First-principles data

According to DFT-PBE, Li2AuCuCd4 in R3m has a DOS near E_F (about ±0.2 eV) of 0.294 states/eV per atom.

At the DFT-PBEsol level, B82 Ni2In (remark: doubtful) shows a DOS near E_F (about ±0.2 eV) of 0.673 states/eV per atom.

At the DFT-PBEsol level, CrCdSTe in P3m1 (+0.5% strain applied along the [1-100] axis) shows a DOS near E_F (about ±0.2 eV) of 0.554 states/eV per atom, an average band velocity magnitude at E_F of 3.475 10⁵ m/s, a spin polarization near the Fermi level of 2.06 %, a maximum atom-resolved spin moment of 3.188 μ_B, an energy difference ΔE with respect to the unstrained lattice of 0.054 meV per atom and a uniaxial stress σ (positive in tension) of 0.247 GPa.

According to r2SCAN+rVV10, Ba2FeMoSe6 in I4/m (under 1.5 GPa pressure) has a DOS near E_F (about ±0.2 eV) of 0.793 states/eV per atom, a spin polarization near the Fermi level of 4.90 % and a maximum atom-resolved spin moment of 3.127 μ_B.